Calculated properties

At the r²SCAN level, YPd4GaAl2 [R-3m] shows an Y 4d PDOS at EF (states/eV/Y atom) of 0.63, a Pd 4d PDOS at EF (states/eV/Pd atom) of 0.16, a Ga 4s PDOS at EF (states/eV/Ga atom) of 0.047, a Ga 4p PDOS at EF (states/eV/Ga atom) of 0.25 and an Al 3p PDOS at EF (states/eV/Al atom) of 0.31.

At the r²SCAN+rVV10 level, C8H16BrCoN4O5 [P21/m] shows a cell volume per atom of 9.7 Å^3/atom.